DFT results

Compound; Space group; Functional; Theoretical band gap [eV]
Al2GeTe; P-4m2; HSEsol; 0.93
Cs2Se5; P212121, No. 19; hybrid DFT (HSE06); 1.72
CuHg2GaSe4; I-4, No. 82; hybrid DFT (HSE06); 0.49
Li2CaSiO4 (lithium calcium silicate); I-42m, No. 121; DD-r2SCANH; 9.27
CdGeN2 (cadmium germanium nitride); Pna21, No. 33; evGW0; 2.41
AgBr2; P-1, No. 2; hybrid DFT (HSE06); 0.12
LiGe3SbTe5; R3m, No. 160; HSE06+D3; 0.76
Li2Ti4O9; P-3c1; GW (G₀W₀@r2SCAN); 4.87